Relaxed structures from a DFT study of the gas-phase reaction MoCp2 + SiF(OH)(OSiH3)2 → MoH(OSiF(OSiH3)2)Cp2; second reactant: a molecular model of a silanol beside a fluoride, surface modeled: silica

They can include metastable forms and fragments. Learned potentials proposed many of the starting structures.

A free molecule (10 C, 1 F, 17 H, 1 Mo, 3 O and 3 Si atoms, singlet), relaxed in ωB97X-D3(BJ):
35
pbc="F F F"
Mo 0.588 0.175 0.842
C 0.204 1.081 2.84
H 0.886 0.993 3.681
C 0.214 2.125 1.863
H 0.897 2.97 1.812
C -0.921 1.906 1.013
H -1.213 2.519 0.164
C -1.609 0.761 1.481
H -2.457 0.296 0.983
C -0.922 0.218 2.588
H -1.216 -0.659 3.161
C 1.982 -1.545 0.018
H 1.583 -2.294 -0.663
C 2.485 -0.283 -0.38
H 2.622 0.046 -1.408
C 2.799 0.466 0.803
H 3.276 1.443 0.834
C 2.46 -0.364 1.918
H 2.642 -0.128 2.963
C 1.929 -1.61 1.426
H 1.592 -2.458 2.019
H 0.64 1.106 -0.527
O -0.664 -0.972 -0.357
Si -0.887 -0.771 -1.911
F 0.438 -1.144 -2.748
O -1.292 0.732 -2.396
Si -0.516 2.057 -2.955
H -1.086 2.437 -4.272
H 0.942 1.819 -3.106
H -0.723 3.19 -2.013
O -2.061 -1.784 -2.416
Si -2.939 -2.835 -1.512
H -3.672 -2.127 -0.428
H -2.075 -3.882 -0.907
H -3.926 -3.485 -2.411

The reactants' complex (10 C, 1 F, 17 H, 1 Mo, 3 O and 3 Si atoms, triplet), relaxed in ωB97X-D3(BJ):
35
pbc="F F F"
Mo 0.787 0.398 1.374
C 1.41 2.307 0.162
H 1.296 2.402 -0.917
C 0.419 2.649 1.129
H -0.545 3.108 0.917
C 0.961 2.361 2.427
H 0.474 2.558 3.381
C 2.287 1.835 2.247
H 2.988 1.566 3.036
C 2.551 1.809 0.842
H 3.468 1.455 0.37
C -1.024 -0.987 1.294
H -2.033 -0.699 1.001
C -0.477 -0.952 2.622
H -0.995 -0.611 3.518
C 0.841 -1.522 2.575
H 1.509 -1.676 3.422
C 1.096 -1.907 1.226
H 2.017 -2.355 0.852
C -0.04 -1.58 0.443
H -0.134 -1.745 -0.63
O -1.576 1.442 -1.126
H -1.108 1.198 -0.306
Si -1.84 0.277 -2.214
F -2.614 0.973 -3.412
O -2.75 -0.918 -1.625
Si -2.998 -2.538 -1.744
H -3.459 -3.028 -0.423
H -4.032 -2.811 -2.772
H -1.734 -3.222 -2.12
O -0.473 -0.372 -2.8
Si 1.081 0.056 -3.115
H 1.948 -0.379 -1.991
H 1.191 1.528 -3.277
H 1.507 -0.62 -4.363
